First-principles data

compound & case & theory & theoretical energy gap of the unreacted thin slab including surface states [eV] & vacuum-referenced highest occupied level of the unreacted slab [eV] & E_LUMO of the slab vs. vacuum (before the step) [eV] & theoretical transition-state bandgap of the thin slab with surface states included [eV] & theoretical band gap of the thin slab after the reaction step (surface states included, any gas-phase product removed) [eV] & E_HOMO (slab, vs. vacuum, after reaction, any gas product removed) [eV] \\
\hline
α-cristobalite SiO2(101) surface with 4.9 single silanol groups/nm² & reaction O-H* + Si(NMe2)4 → O-Si(NMe2)3* + HNMe2 (first ligand exchange), calculated in a cell of 1.63 square nanometers & HSE06-D3(BJ)//r²SCAN+rVV10 & 7.75 & -9.20 & -1.44 & 4.92 & 4.98 & -5.76 \\